Simulation summary

* HfZr₂Pd₄As₄ (P1, triclinic), neutral antisite palladium on the zirconium sublattice (Pd_Zr) (5-fold site), pure-element reservoirs, 33-atom supercell: r2SCAN defect formation enthalpy ΔHf 2.9 eV